cubic ZnCoY2 [Fm-3m], substitutional copper impurity at the cobalt site, 1 in 8 by PBEsol => DOS near E_F (about ±0.4 eV) 0.714 states/eV per atom